RbCuMnTe2 (space group I-4m2), -2.4% uniaxial strain along [001]
functional: HSE06
cell length a: 4.435 angstrom
lattice constant c: 15.06 angstrom
density ρ: 5.147 g/cm^3
nearest-neighbor distance averaged over all atoms: 2.954 angstrom
shortest Mn nearest-neighbour distance: 2.741 angstrom
distance from manganese to the furthest atom in its first coordination sphere: 3.136 angstrom